Calculated properties

Task: estimate the HISS + transition-state theory with r2SCAN prefactors result for an O vacancy holding two H in amorphous In-Zn oxide (In:Zn = 1:2) (mean over sites) (remark: a learned potential made the glass; not checked against measurements).
Answer: log10 of the lowest-barrier hop's rate per second (charge 0, H moves among the metals, at 100 °C) 4.5, log10 of the lowest-barrier hop's rate per second (charge 0, H moves among the metals, at 250 °C) 7.1 and log10 of the lowest-barrier hop's rate per second (charge 0, H moves among the metals, at 400 °C) 8.5

Task: estimate the r²SCAN result for Ag on Si's site in beta-Si3N4 in P63/m (net spin 4 μB at charge +1 and 3 μB at charge 0) (remark: the spin is unsure; one charge would lose its carrier to a band; this method missed its lab check).
Answer: transition level above valence band (+1/0) -0.20 eV and transition level below conduction band (+1/0) 5.19 eV

Q: What does PBE0-D3(BJ)//ωB97X-D3(BJ) give for a reaction intermediate of MoOCl4 + Al(C2H5)3 → MoO(C2H5)Cl3 + Al(C2H5)2Cl (ligand exchange, gas phase) (singlet, both breaking and forming bonds present, off the reaction path) (remark: not checked against measurements)?
A: The enthalpy at 298 K relative to the separated reactants is -50.1 kJ/mol.

Q: What does GGA-PBEsol give for the step edge parallel to [010] between (100) terraces of copper (Cu) in Fm-3m (6-fold coordinated Cu atom (neighbors within 3.03 Å) on the stepped (301) surface with 5.3 Å wide terraces and unreconstructed single-layer steps)?
A: The outward displacement from the bulk site (normal to the vicinal surface) is -0.14 Å, the mean change in its bond lengths from the bulk is -2.7 % and the centre of its occupied d states (relative to the Fermi level) is -2.28 eV.

Task: estimate the GGA-PBEsol result for Al,F-codoped polar orthorhombic ZrO2 (Pca2₁) with Al on 6.25% of cation sites and F on 3.12% of anion sites (stress-free, Zr30Al2O62F2 SQS supercell, one configuration).
Answer: mean static permittivity (at fixed strain) 26.7, static permittivity along the long axis a (at fixed strain) 22.7, static permittivity along b (at fixed strain) 28.5 and static permittivity along the polar axis c (at fixed strain) 29.0

Task: estimate the rev-vdW-DF2//r2SCAN+rVV10 result for hexafluoroacetylacetone (enol) adsorbed on bare Cu2O(111) (adsorbed without dissociation, 0.81/nm²) (remark: not checked against measurements; at best metastable, as a reacted form is lower in r2SCAN+rVV10).
Answer: adsorption energy (negative if bound) -0.79 eV

Task: estimate the rev-vdW-DF2 result for cyclic surface species [C(C(CH3)2)CHCHC(CH2)CHCH] on Ru(0001).
Answer: shortest bond from adsorbate C to surface Ru 2.10 Å and longest C-C bond length within the adsorbate 1.52 Å

Q: What does r2SCAN+rVV10 give for the reaction N-H* + Ru(EtCp)(dmpd) → N-Ru(dmpd)* + EtCpH (Ru(EtCp)(dmpd) = (2,4-dimethylpentadienyl)(ethylcyclopentadienyl)ruthenium) on AlN(0001) surface terminated by NH2 on three quarters of the top Al and by NH3 on the remaining quarter (surface cell area 1.00 nm²) (remark: not checked against measurements; the polar slab has an unscreened field)?
A: The reaction energy (from the separated reactants to the adsorbed products) is 2.30 eV, the reaction energy (from the separated reactants to the separated products) is 3.75 eV, the reaction energy (from the separated reactants to the separated products, with the surface annealed) is 0.57 eV and the desorption energy of the gaseous product is 1.45 eV.

Q: What does r2SCAN+rVV10 give for an O atom (bonded to H and C, and to 2 Mo of the surface) of intact adsorbed hexafluoroacetylacetone (enol) on Mo(110), with half a layer of O in threefold hollows (2×1) (coverage 0.89 per nm²) (remark: at best metastable, as a reacted form is lower)?
A: The bond length O-H is 0.98 Å, the bond length O-C is 1.46 Å, the shortest bond length O-Mo (to the surface) is 2.21 Å, the longest bond length O-Mo (to the surface) is 2.34 Å and the height above the adsorbate-free surface's top heavy atom is 0.7 Å.

Q: What does r2SCAN-D4//ωB97X-D3(BJ) give for the reaction SiCl(g) + e⁻ → Si⁺(g) + Cl⁻(g) + e⁻ (remark: not checked against measurements)?
A: The thermochemical threshold energy at 0 K is 9.17 eV.

Q: What does r2SCAN+rVV10 give for one Kr atom in porous low-k organosilicate glass (SiCOH) with two methyl groups per three Si atoms (simulated as Si27C18O45H54) (most stable site in a single supercell, center 3.15 Å from the nearest unperturbed host atom, shortest guest–host distance d(Kr–H) = 3.21 Å, static) (remark: the glass is a bond-switching model)?
A: The Bader charge of Kr is 0.00 e, the largest displacement of an atom of the glass is 0.11 Å and the strain energy of the glass is 0.01 eV.

Q: What does HSE06 on r2SCAN geometries give for a Ga atom (bonded to 4 O; 3.39 Å from the defect) at interstitial H (charge -1; as a hydroxyl; nearest metals Ga at 2.6 Å, Zn at 2.6 Å, Zn at 2.7 Å, In at 3.0 Å and Ga at 3.2 Å) in amorphous form of InGaZnO4 (remark: such values missed their lab check; a learned potential made the glass; it may ionize in a larger cell; metals trap two of the electrons, and in HSE06 such forms are almost never as stable as charge +1; includes a lasting rearrangement of the glass)?
A: The quadrupole coupling C_Q of ⁷¹Ga is 13.9 MHz.

Q: What does rev-vdW-DF2 give for solid Zr(C8H8F3)2Cl2 (C8H8F3 has SMILES FC(F)(F)CC[c-]1cccc1) (molecular solid, C2/c, 2 f.u. per primitive cell)?
A: The mean Zr-Cl bond length is 2.456 Å, the mean Zr-C bond length is 2.520 Å, the shortest intermolecular Cl-H contact is 2.59 Å, the shortest intermolecular F-H contact is 2.48 Å, the shortest intermolecular C-H contact is 2.92 Å and the shortest intermolecular Zr-F contact is 4.03 Å.

Q: What does ωB97M-V//ωB97X-D3(BJ) give for the gas-phase dissociation SnMe2(OH)⁻ → SnMe2⁻ + OH (remark: not checked against measurements)?
A: The dissociation energy at 0 K is 3.97 eV.

Q: What does r2SCAN ΔSCF on r2SCAN+rVV10 geometries give for a C atom (in a molecule with no bond to the surface; bonded to H and 2 C; one of 5 alike) of intact adsorbed SiPh(OMe)3 on amorphous SiO2 surface at a coverage of 4.1 Si-CH3 groups per nm² (adsorbed at a surface density of 0.69 × 10¹⁴ per cm²) (remark: its lab check passed, but had no case like this; one small patch, and a learned potential made the glass)?
A: The core-level C 1s binding energy (from the vacuum level of the adsorbate-free surface, calibrated to one measured line) is 289.11 eV.

Task: estimate the HSE06 result for the H_i-H_i associate in h-boron nitride (at the measured lattice, charge +1, spin 1/2, about Cs symmetry, nucleus: H with 1 B at 1.34 Å, part of the defect and with the most spin) (remark: this charge is never the stable one).
Answer: isotropic ¹H hyperfine coupling a 739 MHz, axial ¹H hyperfine coupling b (A∥ = a + 2b) 11.6 MHz, net spin on the atom (in its Voronoi cell) 0.343 electrons, net s spin on the atom (in its PAW sphere) 0.195 electrons and net p spin on the atom (in its PAW sphere) 0.005 electrons

Q: What does r2SCAN+rVV10 give for the initially clean wurtzite ZnO(10-10) surface after adsorption of 3.0 HBr molecules per nm² (1.34 nm² supercell)?
A: The mean Bader charge before the modification (surface Zn bonded to 1 Br of the added atoms) is 1.24 e, the mean Bader charge after the modification (surface Zn bonded to 1 Br of the added atoms) is 1.24 e, the mean length of the intact back bonds to O before the modification (surface Zn bonded to 1 Br of the added atoms) is 1.888 Å and the mean length of the intact back bonds to O after the modification (surface Zn bonded to 1 Br of the added atoms) is 1.974 Å.

Q: What does transition-state theory on r2SCAN+rVV10 give for MoO2Cl2 adsorbed on a full inhibitor layer of aniline (bound by aniline → C6H6N* + ½ H2; 2.0 per nm²) on clean Co(0001) (lateral cell area 1.47 nm², under 10 Pa of gas) (remark: not checked against measurements; the inhibitors move aside, over an unknown barrier; with estimated vibrations)?
A: The log10 of the equilibrium fractional coverage by the intact molecule, ignoring reactions (400 °C) is -0.1.

Q: What does B3LYP-D4/C-PCM give for TS2 (Sn(OH)3-OSn(OH)3 + H3PO4, Sn–O cleavage, SnO2 cluster model, aq.) (3 further explicit waters, etchant at 1 mol/L, a path on which the metal first binds the new group; at this point: 2 H transfers)?
A: The Sn-O distance (bond to the leaving group) is 2.181 Å and the magnitude of the imaginary frequency is 656 cm-1.

Q: What does B3LYP-D4/C-PCM give for the cleavage of the Si–O bond by HF in water for the Si(OSiH3)F2-OSiH3 cluster model of SiO2 (explicit solvation by 2 further H2O, 1 mol dm⁻³ etchant, by an associative mechanism) (remark: this method missed its lab check; rough, as its top isn't a saddle)?
A: The Gibbs energy rise at 25 °C (between the two points that set ωB97M-V's barrier) is 60.2 kJ/mol.

Task: estimate the PBEsol (partly with r2SCAN force constants) + T-matrix and Boltzmann transport result for the point defect As_i in c-indium sesquioxide (q = +3, no scattering by free electrons or holes) (remark: the same calculation in r2SCAN missed its lab check on dopants that give free carriers; the defect's scattering is probably a little low; rough, as an atom is too loosely held to be harmonic).
Answer: threshold defect concentration (lowering the lattice thermal conductivity at 300 K by 10%) 2.9e+18 cm⁻³ and threshold defect concentration (lowering the lattice thermal conductivity at 300 K by 50%) 5.3e+19 cm⁻³

Task: estimate the r2SCAN with semicore states result for an In atom (bonded to 4 O at 2.03 to 2.13 Å) in amorphous indium gallium oxide with an atomic In:Ga ratio of 2:1 (defect-free, melt-quenched sample 2) (remark: such values missed their lab check, which had only other elements; a learned potential made the glass).
Answer: quadrupole coupling C_Q of ¹¹⁵In -211 MHz

Task: estimate the PBE0-D3(BJ)//ωB97X-D3(BJ) result for the gas-phase dissociation MnO2Cl → MnOCl + O (remark: not checked against measurements; a ground state's spin is unsure).
Answer: bond dissociation energy at 0 K 3.29 eV

Task: estimate the ωB97M-V//ωB97X-D3(BJ) result for the removal of one bromine atom from an isolated BHBr molecule to leave BH (remark: not checked against measurements).
Answer: bond dissociation energy at 0 K 3.51 eV

Q: What does ωB97M-V//ωB97X-D3(BJ) give for the gas-phase dissociative electron attachment e⁻ + Ir(CO)(CNMe) → Ir(CO) + CNMe⁻ (as loosely held pieces) (CNMe: methyl isocyanide) (remark: not checked against measurements)?
A: The thermochemical threshold energy at 0 K is 2.50 eV.

Task: estimate the HSE06 on r2SCAN geometries result for a Ga atom (neighbours O at 1.83, 1.86, 1.86 and 1.87 Å; nearest metal Ga at 3.05 Å; 4.07 Å from the defect) at an O vacancy (charge +1; the missing O was bonded to 3 Ga; nearest metals Ga at 1.7 Å, Ga at 1.9 Å, Ga at 2.4 Å, Ga at 3.3 Å and Ga at 3.6 Å) in amorphous form of Ga2O3 (remark: a learned potential made the glass; this form is never the stable one in HSE06).
Answer: net s spin on the atom (in its PAW sphere) 0.004 electrons, net p spin on the atom (in its PAW sphere) 0.004 electrons and net d spin on the atom (in its PAW sphere) 0.001 electrons

Task: estimate the ωB97X-D3(BJ) result for gaseous CH2Ph (name: benzyl radical).
Answer: lowest Hirshfeld spin population on one CH group -0.06 and highest Hirshfeld spin population on one CH group 0.19

Q: What does RPBE on rescaled r2SCAN geometries give for H trapped at a vacancy of Ti in TiAl3 in I4/mmm (H next to 1 Ti and 3 Al) (remark: not checked against measurements; a site further from the vacancy may bind it more)?
A: The binding energy of interstitial H to the vacancy (positive if they attract, without zero-point energy) is -0.07 eV and the binding energy of interstitial H to the vacancy (positive if they attract, with zero-point energy from r2SCAN) is -0.06 eV.

Q: What does optB88-vdW//rev-vdW-DF2 give for CH3CH2CH2CH2 adsorbed on Al/Ni-terminated NiAl(110) (remark: the same calculation in rev-vdW-DF2 missed its lab check)?
A: The formation energy (against CH4(g) and H2(g)) is 2.59 eV.

Task: estimate the DD-r2SCAN result for the point defect V_F in cubic calcium difluoride (minimum-energy configuration at every charge state) (remark: not checked against measurements).
Answer: isotropic principal value of the elastic dipole (positive if it expands the crystal) (charge -1, Fermi level at the valence band top) 5.4 eV

Q: What does PBEsol on HSE06 geometries give for the point defect Cu_Ti in rutile (titania) (charge -1, spin 1, about D2h symmetry, nucleus: O with 2 Ti at 1.91 to 1.92 Å and 1 Cu at 1.99 Å, 1.99 Å from the atom with the most spin, mean of 2 alike)?
A: The isotropic ¹⁷O hyperfine coupling a is -27.3 MHz, the axial ¹⁷O hyperfine coupling b (A∥ = a + 2b) is -9.23 MHz, the quadrupole coupling eQVzz/h of ¹⁷O is -4.11 MHz and the net spin on the atom (in its Voronoi cell) is 0.119 electrons.

Q: What does ωB97X-D3(BJ) give for the BCl2 + HCl abstraction channel of the gas-phase H + BCl3 reaction?
A: The reaction entropy at 298 K and 1 bar is 53.0 J/(mol K) and the zero-point contribution to the reaction enthalpy is 9.4 kJ/mol.